First-principles data

The reaction H* + H* → H2(g) (recombinative desorption) at two bonded surface atoms (Ga-H and As-H) on otherwise adsorbate-free In0.5Ga0.5As(110) surface (1.46 nm² simulation cell) was studied in r²SCAN+rVV10 (remark: one random arrangement of the alloy), where its transition-state interatomic distance of the H–H bond made in the reaction equals 1.18 Å, its TS bond length of the Ga–H bond that is cleaved equals 1.67 Å, its TS bond length of the As–H bond that is cleaved equals 1.80 Å and its lower bound on ν_imag at the transition state equals 1077 cm⁻¹.